missing O atom near the interface of a SiO2 film on Si(110), 5.5 Å into the amorphous SiO2 from interface 2, at a site bonded to 2 Si by r2SCAN meta-GGA (remark: one site in one model; one charge is only metastable; not converged with the cell's size; the same calculation in HSE06 missed its lab check) -> (+2/+1) charge transition level above the Si VBM -0.63 eV, (+2/0) charge transition level above the Si VBM -1.21 eV